Calculated properties

[PET-MAD-S 1.6 (machine-learned potential)] Ga2In2P3As [Amm2, #38]: average volume per atom = 23.5 A^3/atom